TASK gives nitrogen substituting for oxygen near the interface of amorphous SiO2 on amorphous InGaZnO4 (0.3 Å deep in the a-SiO2 layer measured from interface 1, bonded to 1 In, 1 Si and 1 Zn) (remark: one site in one model; a metastable level in HSE06; includes a wider rearrangement of the stack; the same calculation in HSE06 missed its lab check) a +1/0 CTL referenced to the VBM of amorphous InGaZnO4 of 0.57 eV.